1. LaVO<sub>2</sub>S [P4/mmm], at 4 GPa: PBEsol a-axis lattice constant 3.883 Å, lattice constant c 4.533 Å, density 6.169 g/cm3, average nearest-neighbor distance ⟨d<sub>NN</sub>⟩ 2.167 Å, distance from vanadium to the closest atom in its first coordination shell 1.941 Å, d<sub>max</sub> from V to its first coordination shell 1.941 Å
2. HfZrN<sub>2</sub> [P4/mmm], +1.6% biaxial strain in the (001) plane, other dimensions held: PBEsol DOS within ~0.2 eV of E<sub>F</sub> 0.319 states/eV per atom, ⟨v<sub>F</sub>⟩ 9.869 10⁵ m/s, strain-induced change in total energy 11.97 meV atom⁻¹, mean in-plane stress σ<sub>∥</sub> (positive = tensile) 10.22 GPa